First-principles data

HfSeTe [#156], P = 3 GPa
functional: sX-LDA
density of states within about 0.2 eV of the Fermi energy: 0.214 states/eV per atom